DFT results

compound	functional	remark	result
isolated F adatom on Rh(100)	PBEsol	not checked against measurements	adsorption energy relative to the free atom (negative = bound) -4.175 eV
one antimony atom adsorbed on a 1T-phase SnS2 monolayer	PBEsol	not checked against measurements	adsorption energy relative to the free atom (negative = bound) -1.552 eV
isolated Co adatom on Al(111) with 25% Zn in the top layer	r2SCAN+rVV10	this method missed its lab check on metal adatoms; a lower site may have been missed; the adatom is metastable, as it's lower once it enters or rearranges the surface; functionals disagree on its spin; the added element's arrangement is assumed	adsorption energy relative to the free atom (negative = bound) -3.201 eV
isolated H adatom on V(110)	RPBE	not checked against measurements; the slab's magnetism may be an artefact	adsorption energy relative to the free atom (negative = bound) -3.187 eV
single In adatom on Si(100)-(2×1), with one OH and one H on each dimer, and every OH on the same side of the row	PBEsol	the same calculation in r2SCAN+rVV10 missed its lab check on metal adatoms	adsorption energy relative to the free atom (negative = bound) -1.722 eV; adsorption energy from the free atom, in one structure with a surface group's bond to H opened -0.963 eV
one tungsten atom adsorbed on a 1T-phase HfSe2 monolayer	HSE06+D3(BJ)//r2SCAN+rVV10	the same calculation in r2SCAN+rVV10 missed its lab check on metal adatoms	adsorption energy relative to the free atom (negative = bound) -4.235 eV
isolated Ta adatom on Mg(0001)	RPBE	the same calculation in r2SCAN+rVV10 missed its lab check on metal adatoms	adsorption energy relative to the free atom (negative = bound) -2.496 eV
isolated N adatom on Ir(110)	r2SCAN+rVV10	not checked against measurements; the program warned about an electronic state; the slab's magnetism may be an artefact	adsorption energy relative to the free atom (negative = bound) -5.525 eV
isolated W adatom on Zn(0001)	r2SCAN+rVV10	this method missed its lab check on metal adatoms	adsorption energy relative to the free atom (negative = bound) -3.088 eV
a single Pt adatom on monolayer 1T-PtS2	HSE06+D3(BJ)//r2SCAN+rVV10	the same calculation in r2SCAN+rVV10 missed its lab check on metal adatoms	adsorption energy relative to the free atom (negative = bound) -2.955 eV
isolated Zr adatom on Re(0001)	r2SCAN+rVV10	this method missed its lab check on metal adatoms	adsorption energy relative to the free atom (negative = bound) -6.469 eV
single F atom adsorbed on clean RuAl(110)	RPBE	not checked against measurements	adsorption energy relative to the free atom (negative = bound) -4.184 eV
a single W adatom on Ta(110) under 1.5% of biaxial tension	RPBE	the same calculation in r2SCAN+rVV10 missed its lab check on metal adatoms	adsorption energy relative to the free atom (negative = bound) -6.137 eV
isolated Cr adatom on Cu(111)	RPBE	the same calculation in r2SCAN+rVV10 missed its lab check on metal adatoms	adsorption energy relative to the free atom (negative = bound) -1.916 eV
single Mn atom adsorbed on clean TaC(100)	rev-vdW-DF2	the same calculation in r2SCAN+rVV10 missed its lab check on metal adatoms	adsorption energy relative to the free atom (negative = bound) -2.217 eV
Mn adatom on graphene, biaxial tensile strain ε = 1.5%, single-adatom limit	PBEsol	the same calculation in r2SCAN+rVV10 missed its lab check on metal adatoms; a closer site of lower spin may have been missed	adsorption energy relative to the free atom (negative = bound) -0.590 eV